When the gas-phase ligand exchange SnH3Cl + SiH4 → SnH4 + SiH3Cl is calculated with ωB97M-V//ωB97X-D3(BJ) (remark: not checked against measurements), the reaction enthalpy at 298 K is -4.0 kJ/mol, the Gibbs energy of reaction at 100 °C and 1 bar is -3.5 kJ/mol, the Gibbs energy of reaction at 200 °C and 1 bar is -3.4 kJ/mol, the Gibbs energy of reaction at 300 °C and 1 bar is -3.2 kJ/mol and the Gibbs energy of reaction at 400 °C and 1 bar is -3.0 kJ/mol.
We ran r2SCAN on Gd on Ta's site in ferroelectric LiTaO3 [R3c] and found that its Bader charge of the Gd atom (defect charge +2) is 2.21 e and its Bader charge of the Gd atom (defect charge -2) is 2.20 e.
We ran r2SCAN on an O atom (bonded to 2 In, 1 Ga and 1 Zn; 3.39 Å from the defect) at interstitial H (charge +1; as a hydroxyl; nearest metals Ga at 2.4 Å, In at 2.5 Å, In at 2.8 Å, In at 2.9 Å and In at 3.0 Å) in amorphous oxide with a metal composition of In:Ga:Zn = 3:2:1 (remark: such values missed their lab check; a learned potential made the glass) and found that its quadrupole coupling C_Q of ¹⁷O is -2.49 MHz and its field-gradient asymmetry η is 0.69.
We ran HSE06 on r2SCAN geometries on As_Ga at the Ga core of the Lomer edge dislocation in gallium arsenide (GaAs) [F-43m, #216] (Burgers vector 1/2⟨110⟩, line along ⟨110⟩, glide plane (001), core structure: 5/7 ring, one defect per 16.0 Å of line) (remark: the same calculation in r2SCAN missed its lab check in Si; includes the potential of a charged line, which depends on the cell; the crystal between the cell's cores is strongly sheared) and found that its binding energy to the dislocation (positive if they attract, Fermi level 47% of the way up the gap, charge +2 at the core and +1 in the bulk) is 2.04 eV and its binding energy to the dislocation (positive if they attract, charge +2) is 2.18 eV.
When an O atom (bonded to 1 In, 2 Ga and 1 Zn at 1.84 to 2.19 Å) in amorphous In-Ga-Zn oxide (In:Ga:Zn = 1:3:6) (defect-free, quenched sample 6) is calculated with LAK on r2SCAN geometries (remark: such values missed their lab check; a learned potential made the glass), the quadrupole coupling C_Q of ¹⁷O is 2.64 MHz.
When atomic N on CO-precovered Mo(110) (10.7 CO/nm²) (slab area 1.12 × 10⁻¹⁴ cm² per cell) is calculated with rev-vdW-DF2, the net Bader charge on the adsorbate is -1.11 e, the work function change on adsorption is -0.04 eV and the highest harmonic wavenumber of the adsorbate is 569 cm-1.
We ran ωB97X-D3(BJ) on Nb(OH)2F3 + H2O → Nb(OH)3F2 + HF (gas-phase protonolysis) and found that its Nb-O distance (new bond in the first product) is 1.89 Å, its Nb-O Mayer bond order (new bond in the first product) is 1.04, its Hirshfeld charge on the Nb in the first product is 1.06 e, its H-F distance (new bond in the second product) is 0.93 Å and its H-F Mayer bond order (new bond in the second product) is 0.97.
We ran ωB97M-V//r2SCAN+rVV10 on the reaction Al* + 3 F* + iPrOH(g) → Al vacancy + AlF2(OiPr)(g) + HF(g) at a top Al atom (originally bonded to 3 F and 3 O) on fluorinated α-Al2O3(0001), θ(F) = 10.2 nm⁻² (for a reconstructed variant of the surface, lateral cell area 1.37 nm²) (remark: r2SCAN+rVV10 missed its lab check on which materials etch; the surface has many rebuilt forms, and lower ones may exist) and found that its overall reaction energy per atom removed is 5.10 eV.
We ran r2SCAN on an O atom (bonded to 1 In and 2 Ga; 3.96 Å from the defect) at interstitial H (charge -1; as a hydroxyl; nearest metals Ga at 2.5 Å, In at 2.6 Å, Ga at 2.8 Å, In at 2.9 Å and Ga at 2.9 Å) in amorphous indium-gallium oxide (1:2 In:Ga) (remark: not checked against measurements; a learned potential made the glass; metals trap two of the electrons, and in HSE06 such forms are almost never as stable as charge +1; includes a lasting rearrangement of the glass; without the cell's charged background, about 0.2 eV higher per unit of positive charge; with the core hole its sign may differ) and found that its initial-state O 1s binding-energy shift (relative to its element's mean in the defect-free film) is 0.30 eV and its initial-state O 1s binding-energy shift (relative to the same atom without the defect) is 0.16 eV.
We ran r2SCAN on rescaled PBEsol geometries on a free-standing 0.79 nm thick (0001) film of Co [P63/mmc] (4 atomic layers, with 9.6 H atoms/nm² adsorbed in an ordered layer on the top face) (remark: this method missed its lab check on elements' work functions) and found that its work function (mean of the top and bottom faces) is 4.92 eV.
We ran HSE06 on r2SCAN geometries on a Zn atom (bonded to 4 O; 3.29 Å from the defect) at interstitial H (charge -1; as a hydroxyl; nearest metals Zn at 2.5 Å, Zn at 2.5 Å, Zn at 2.5 Å, Zn at 2.8 Å and Ga at 3.2 Å) in amorphous oxide with a metal composition of In:Ga:Zn = 1:1:4 (remark: such values missed their lab check; a learned potential made the glass; it may ionize in a larger cell; metals trap two of the electrons, and in HSE06 such forms are almost never as stable as charge +1) and found that its quadrupole coupling C_Q of ⁶⁷Zn is 18.8 MHz.
When the reaction Si2H6(g) + H* → Si2H5* + H2(g) (exchange with a surface group; the molecule's Si atom gives one of its own H atoms to the leaving group, and takes the surface's) at a surface Sn atom next to Ge on (2×1) phase of H-covered Ge(001) (slab model with a 2.56 nm² lateral cell) is calculated with rev-vdW-DF2//r2SCAN+rVV10 (remark: not checked against measurements), the activation barrier (from the adsorbed state) is 2.07 eV, the transition-state energy (relative to the separated reactants) is 1.74 eV, the reverse barrier (from the adsorbed products) is 2.36 eV and the overall barrier (largest rise from any state to a later one, desorption included) is 2.07 eV.
We ran rev-vdW-DF2 on an ordered monolayer of the phosphonic acid C11H25O4P (R-PO(OH)2 → RPO3H* + ½ H2, R = 11-hydroxyundecyl) on bare Al(111) (3.63 molecules per nm², 1 per cell) (remark: not checked against measurements; a thicker slab binds a little more weakly) and found that its reaction energy per molecule (from the uncoated surface and the gas, negative if favourable) is -3.42 eV and its reaction energy per area (from the uncoated surface and the gas, negative if favourable) is -12.4 eV/nm².
We ran HSE06 ΔSCF on r2SCAN geometries on the Mg-O pair (Mg_Si–O_C) in 4H-silicon carbide [P63mc, #186] (4H polytype, charge 0, on the Si site with 4 C at 1.88 to 1.89 Å and the C site with 4 Si at 1.88 to 1.90 Å, atom: C with 3 Si at 1.80 to 1.82 Å and 1 Mg at 2.06 Å, 2.1 Å from the defect) (remark: such values missed their lab check) and found that its core-level C 1s binding-energy shift (relative to the same site in the perfect crystal) is -1.27 eV and its core-level C 1s binding-energy shift (relative to the mean over C's sites in the perfect crystal) is -1.29 eV.
We ran PBEsol on r2SCAN geometries on K diffusion via vacancies in ruthenium aluminide (RuAl) [Pm-3m, #221] (substituting for Al, as a complex with a vacant Al site) (remark: the same calculation in r2SCAN missed its lab check; a structure wasn't relaxed in its final electronic state; a lower path may be missing; the vacancy wasn't relaxed in its final electronic state) and found that its activation energy of diffusion at a fixed vacancy concentration is 1.94 eV.
We ran PBEsol ΔSCF on HSE06 geometries on a Hf atom (bonded to 7 O at 1.96 to 2.69 Å; 2.3 Å from the defect's centre; 2.0 Å into the amorphous HfO2 from the interface at the Ga face (0001) of GaN) at an O vacancy (charge +2; 2.5 Å into the amorphous HfO2 from the interface at the Ga face (0001) of GaN) in a stack of HfO2 layer on the (0001) surface of GaN (remark: atoms' shifts narrowly missed their lab check; one small model of the interface; the frozen core made Hf's shifts 21% too large in test molecules) and found that its core-level Hf 4f binding-energy shift (relative to the same atom without the defect) is 0.75 eV, its initial-state part of the Hf 4f shift (relative to the same atom without the defect) is 0.80 eV and its final-state (screening) part of the Hf 4f shift (relative to the same atom without the defect) is -0.05 eV.
We ran r2SCAN+rVV10 on polar Pca2₁ Hf0.5Zr0.5O2 containing Sr on 3.12% of cation sites together with compensating O-site vacancies on 1.56% of O sites ((111) layer under equibiaxial strain of -1%, one Zr16Hf15SrO63 special quasi-random cell, domain-wall-free polarization reversal through the tetragonal phase) (remark: this method missed its lab check; real films switch at far lower fields) and found that its intrinsic coercive field from the path's steepest slope (forward) is 11.0 MV/cm and its intrinsic coercive field from the path's steepest slope (backward) is 8.3 MV/cm.
When the aqueous cleavage of the Zr-O bond of Zr(OH)3-OZr(OH)3 (a cluster model of ZrO2) by F⁻ (6 further explicit waters, etchant at 1 mol/L, a path on which the metal first binds the new group) is calculated with LC-ωPBE-D3(BJ)/SMD//B3LYP-D4 (remark: this method missed its lab check; the change with temperature is unreliable; the metal has fewer neighbors than in many solids, so may react far more easily than its film; the metal may hold too few waters; ωB97M-V's barriers on metals are below measured ones; forms with a further bridge, which can be much lower, were left out), the log10 of the Eyring rate per bond in s⁻¹ (80 °C, 1 mol/L of etchant) is 4.6.
When Pd_Cu in Cu(100) (site depth 5.4 Å) is calculated with rev-vdW-DF2 (remark: this method missed its lab check on pure metals), the substitution energy (Pd taken from solid Pd, Cu returned to solid Cu) is -0.40 eV.
We ran PBE0-D3(BJ)/SMD//B3LYP-D4 on the aqueous cleavage of the Si-O bond of Si(OH)3-OSi(OH)3 (a cluster model of SiO2) by HF (4 further explicit waters, etchant at 1 mol/L, an alternative to the lowest path found, associative path) (remark: this method missed its lab check) and found that its Gibbs energy barrier at 25 °C (largest rise from the reactants or any minimum reached first) is 60.7 kJ/mol.
When the C54-TiSi2(111) surface step SiH3CH3(a) → SiH2CH3(a) + H(a) (Si-terminated, 10.3 CH3/nm² preadsorbed) (slab area 1.36 × 10⁻¹⁴ cm² per cell) is calculated with r2SCAN+rVV10//rev-vdW-DF2 (remark: the same calculation in rev-vdW-DF2 missed its lab check on clean surfaces' barriers; the layer has a lower arrangement that the search missed; the barrier may be too high, as the path starts above the reactants' lowest state; the surface itself rearranges; counts from the reactant's rearranged layer; may include a further rebuilding of the surface; it binds differently on the clean surface; the clean surface's value is doubtful), the energy of the transition state less that on the clean surface, both relative to the gas is 2.50 eV.
We ran HISS on As on Si's site next to interstitial Si in diamond cubic Si [Fd-3m] (net spin 1 μB at charge +2 and 0 μB at charge +1, in a metastable form at charge +1) (remark: one charge is never the lowest (negative U); it has rearranged away from the named sites; the pair isn't bound at some charges; such values missed their lab check) and found that its emission width at 0 K (electron capture at charge +2) is 0.13 eV and its emission width at 0 K (hole capture at charge +1) is 0.19 eV.
When a gain peak (mostly the O-H stretch of hydrogen-bonded OH bonded to Si; the lower in wavenumber of 2 such) in the infrared difference spectrum (after less before, reacting groups only, field normal to the surface, 20 cm-1 line width) of the step O-H* + SiMe3(NEt2) → O-SiMe2(NEt2)* + CH4 on amorphous SiO2 with 4.1 OH/nm² (computational cell 1.5 nm² in area) is calculated with r2SCAN+rVV10 (remark: not checked against measurements; one small patch, and a learned potential made the glass; the product may have lower forms), the infrared intensity gained (per cell, as that of one line of the same height) is 220 km/mol.
We ran PBEsol on a single Ti adatom at a B step (with a triangular microfacet) of Pd(111) (remark: the same calculation in r2SCAN+rVV10 missed its lab check on metal adatoms; the program warned about an electronic state; one such structure, met by chance) and found that its adsorption energy from the free atom, once it has entered or rearranged the surface is -8.196 eV.